Ca4ClF3At4 [I-42m, no. 121] by mBEEF (remark: doubtful: it includes the strain energy of another functional's geometry) → energy relative to the composition-weighted average of CaFAt and CaClAt in their P4/nmm forms 43.84 meV/atom